crystal  symmetry  case  theory  result
Ti3PtN  Cmcm  -  DFT (r2SCAN)  bulk elastic modulus 204 GPa
Al4As4CdS  Cm  -  DFT (r2SCAN)  bulk elastic modulus 69 GPa
Pa-Zn-Ga compound PaZnGa  P63/mmc  (21-30) surface plane  DFT (r2SCAN)  E_surf 1.5 J m⁻²
calcium indium nitride (Ca3InN)  Pm-3m  -  DFT (r2SCAN)  electrical resistivity of a square nanowire 8 nm wide at 300 K (r2SCAN, with any SOC correction) 31.4 micro-ohm cm; τ_Drude (300 K, r2SCAN, SOC-corrected where applicable) 12.3 fs; electrical resistivity due to phonon scattering at 77 K in the Ziman approximation, using r2SCAN with any correction for spin-orbit interaction 4.98 micro-ohm cm; plasma energy ħω_p calculated with r2SCAN, including any SOC shift 3.81 eV; temperature coefficient of resistivity (TCR) due to electron-phonon scattering at 300 K 0.359 % per K; resistivity anisotropy ρ_max/ρ_min (r2SCAN, with any spin-orbit correction) 1.00
La2MgGeO6  R-3  -  hybrid DFT (HSE06)  calculated E_gap 6.0 eV
Be2SeTe  I-42d  temperature: 300, mass of: Be, mass: 40.0  Boltzmann equation in r²SCAN+rVV10, with Be's mass set to 40  directionally averaged κL at 300 K from the r2SCAN phonon BTE with one element's mass altered 29.50 W/m-K; largest principal value of the r2SCAN BTE lattice thermal conductivity tensor at 300 K with the mass of one element artificially altered 29.75 W/m-K; lowest directional κL at 300 K (r2SCAN, phonon BTE, mass of one element altered) 28.99 W/m-K; r2SCAN-BTE phonon thermal conductivity anisotropy factor (highest/lowest direction) at 300 K after changing the atomic mass of one element 1.03; κ_lat (avg., isotopically pure, 300 K, r2SCAN-BTE, mass of one element modified) 31.58 W/m-K; mean phonon Γ/ω at 300 K (r2SCAN BTE, atomic mass of one species altered) 0.35 %
Na2Au3Ge  R-3m  -  Ziman's formula (on r²SCAN's electron-phonon coupling, with PBEsol's spin-orbit correction)  temperature coefficient of the phonon-limited resistivity at 300 K (r2SCAN, with any spin-orbit correction) 0.344 % per K
O5ScSiY  C2/c  temperature: 300  DFT (r2SCAN)  κL along c at 300 K (r2SCAN-BTE) 4.19 W/m-K
lanthanum rhenium oxide (La2ReO5)  I4/m  -  DFT (r2SCAN)  bulk elastic modulus 145 GPa
samarium titanium antimonide (Sm3TiSb5)  P63/mcm  (21-30) surface plane  DFT (PBEsol)  E_surf 0.8 J m⁻²
Gd3ScO6  R-3  -  hybrid DFT (HSE06)  calculated E_gap 5.9 eV
Na12LiIn6  R-3  -  r²SCAN+rVV10  volume 28 Å³ per atom
Cu3S2Se2Ta  Cmm2  -  Boltzmann equation in the hybrid HSE06  ratio of coherences' conductivity κC to total lattice thermal conductivity at 300 K (Boltzmann equation, HSE06) 1.11 %; ratio of κL along the most conductive direction to that along the least conductive at 300 K (Boltzmann transport, HSE06) 1.12; lowest principal lattice thermal conductivity (LTC) at 300 K from an HSE06 phonon BTE calculation 4.48 W/m-K; mean relative phonon linewidth at 300 K (HSE06) 2.4 %; average lattice thermal conductivity at 300 K (HSE06) 4.65 W/m-K
GeK2MgTe4  I-42m  element: K  r²SCAN+rVV10, harmonic  minimum optical phonon frequency at q = 0 (r2SCAN, imaginary given as negative) 56 cm⁻¹; max. phonon frequency at q = 0 (r2SCAN, without NAC) 270 cm⁻¹; r2SCAN minimum phonon frequency ω_min over cell-doubling modes (< 0 if imaginary) 34 cm⁻¹; max. imag. phonon freq. (r2SCAN, listed as negative, 0 if none) 0 cm⁻¹; upper limit of the r2SCAN phonon spectrum 287 cm⁻¹; mean vibrational frequency from the r²SCAN functional 121 cm⁻¹
Tb-Mg-Ni compound Tb2MgNi2  P4/mbm  (310) surface plane, non-spin-polarized  r²SCAN+rVV10  work function φ 3.5 eV
Ag2BGaO4  I-4  -  DFT (r2SCAN)  calculated density 6.65 g/cm3; signed distance to the hull of all other phases (positive above) 77 meV/atom; E_coh per atom 4.74 eV atom⁻¹